Calculated properties

[HSE06-D3(BJ)//r2SCAN+rVV10] non-crystalline Al₂O₃ with 7.2 surface OH groups per square nanometer, reaction C3H7Cl2OSi* + H* → C3H8Cl2OSi at a full inhibitor layer of trichloro(propyl)silane (bound by Si(nPr)Cl3 + H* → SiC3H7Cl2* + HCl; 2.7 per nm²), lateral cell area: 1.11 nm² (remark: r2SCAN+rVV10 missed its lab check on layers' densities and losses; one patch of a glass that a learned potential made; the slab has a lower form): activation barrier = 0.78 eV, reaction energy (to the adsorbed products) = 0.76 eV, reaction energy (to the separated products) = 1.91 eV, desorption energy of the gaseous product = 1.15 eV
[r2SCAN-D4/SMD//B3LYP-D4] Ge(GeH₃)₂(SiH₃)-H + HF (Ge-H cleavage in water, SiGe cluster model), 3 additional explicit water molecules, 1 M etchant, direct pathway without adduct formation (remark: this method missed its lab check): Gibbs energy of the reactant complex relative to the separated reactants (25 °C) = 27.9 kJ/mol, Gibbs energy of the transition state relative to the separated reactants (Ge-F forms, Ge-H breaks and H transfer, 25 °C) = 133.2 kJ/mol, Gibbs energy of the product complex relative to the separated reactants (25 °C) = 24.9 kJ/mol
[r2SCAN-D4//ωB97X-D3(BJ)] the gas-phase dissociative electron attachment e⁻ + TiCl4(OH2) → TiCl4⁻ + H2O (remark: not checked against measurements): thermochemical threshold energy at 0 K = -2.12 eV
[harmonic transition-state theory on rev-vdW-DF2] reaction Ru(PhEt)* → Ru(cyclo[C(CH2CH2)CHCHCHCHCH])* + H* on Ru(10-15), PhEt: ethylbenzene (remark: this method missed its lab check on barriers): log10 of the forward rate constant in s⁻¹ (200 °C) = 9.3, log10 of the forward rate constant in s⁻¹ (300 °C) = 9.9, log10 of the forward rate constant in s⁻¹ (400 °C) = 10.3, log10 of the backward rate constant in s⁻¹ (300 °C, per site at unit coverages) = 6.3
[r2SCAN ΔSCF on r2SCAN+rVV10 geometries] Mo(110) (clean surface), surface Mo atom (bonded to H and 10 Mo, and to S of the adsorbate; 0.1 Å above the adsorbate-free surface's top heavy atom) beside reacted BuSH (split into C4H9S (on Mo) and H (on Mo)), θ = 0.89 nm⁻² (remark: its lab check passed, but had no case like this; other products may be lower): core-level Mo 3d5/2 binding energy (from the Fermi level, calibrated to one measured line) = 227.82 eV, core-level Mo 3d5/2 binding-energy shift (relative to the substrate's own line) = -0.08 eV, initial-state part of the Mo 3d5/2 shift (relative to the substrate's own line) = -0.01 eV, final-state (screening) part of the Mo 3d5/2 shift (relative to the substrate's own line) = -0.07 eV
[PBEsol on r2SCAN+rVV10 geometries] Zr substituting for Hf at the 180° domain wall on (100) in ferroelectric orthorhombic (Pca2_1) Hf₀.₅Zr₀.₅O₂, wall preserving the tetragonal pattern and polar-layer registry, alternating cation layers stacked along c, defect of charge 0 at (0, 0, 0) in the nonpolar parent cell, one per 51 Å² of wall, oxygen shifting only within its metal tetrahedron as the wall advances (remark: not checked against measurements; the fixed cell favours places midway through a step; depends on the cell's width): barrier for the wall to step through the defect (easier direction) = 0.245 eV, barrier for the wall to step through the defect (harder direction) = 0.245 eV, highest overall climb for the wall to pass the defect (easier direction) = 0.301 eV, highest overall climb for the wall to pass the defect (harder direction) = 0.301 eV
[r2SCAN molecular dynamics] bare Al(100), recoil ejection of Al from the surface, kick along the outward normal to the Al atom, which has 8 Al-Al bonds to the surface and is outermost, 1.27 nm² cell at 0 K, one trajectory after a recoil of 4.473 eV: gain in potential energy (at 83.69 fs) = 3.43 eV, gain in potential energy (at 105.64 fs) = 3.80 eV
[CCSD(T)//ωB97X-D3(BJ)] vapor-phase ligand metathesis of SiF₄ with BH₃ giving SiHF₃ and BH₂F (remark: not checked against measurements): reaction enthalpy at 298 K = -0.2 kJ/mol
[rev-vdW-DF2//r2SCAN+rVV10] m-HfO₂(1̄11) fluorinated to 18.3 F per nm², reaction Hf(CH3CN)* + 4 F* → Hf vacancy + HfF4(CH3CN)(g) at a top Hf atom (originally bonded to already come out onto the surface, 6.3 Å from its site, and has 6 F), reconstructed surface, 1.31 nm² cell (remark: not checked against measurements; the surface has many rebuilt forms, and lower ones may exist; the surface is metastable, as it has a lower form): desorption energy of the etch product = 2.47 eV
[LAK ΔSCF on r2SCAN geometries] a-In–Ga–Zn–O with cation ratio In:Ga:Zn = 4:2:3, Zn atom (with a share of the trapped electrons; neighbours O at 1.91, 1.91 and 2.11 Å; nearest metal In at 2.70 Å; 3.77 Å from the defect) at interstitial H (charge -1; as a hydroxyl; nearest metals In at 2.4 Å, In at 2.5 Å, Ga at 2.9 Å, Ga at 2.9 Å and In at 3.1 Å) (remark: not checked against measurements; a learned potential made the glass; it may ionize in a larger cell; metals trap two of the electrons, and in HSE06 such forms are almost never as stable as charge +1; includes a lasting rearrangement of the glass; without the cell's charged background, about 0.2 eV higher per unit of positive charge): core-level Zn 2p binding-energy shift (relative to its element's mean in the defect-free film) = -0.40 eV
[r²SCAN] elemental silicon (Si) [Fd3̄m], Si-site Bi impurity at the 30-degree Shockley partial dislocation, Burgers vector 1/6⟨112⟩, line along ⟨110⟩, glide plane (111), core structure: glide set, with its core atoms paired along the line, one defect per 15.4 Å of line (remark: this method missed its lab check): binding energy to the dislocation (positive if they attract, Fermi level 0.14 eV above the valence band) = 0.33 eV, binding energy to the dislocation (positive if they attract, Fermi level 0.73 eV above the valence band) = 0.46 eV
[scalar-relativistic r2SCAN] free pair of neutral chlorine and cadmium atoms, lowest state identified, spin-unrestricted SCF: expectation value of S² (1.3 Å apart) = 0.75, expectation value of S² (1.4 Å apart) = 0.75, expectation value of S² (1.5 Å apart) = 0.75, expectation value of S² (1.6 Å apart) = 0.75, expectation value of S² (1.8 Å apart) = 0.75, expectation value of S² (2 Å apart) = 0.75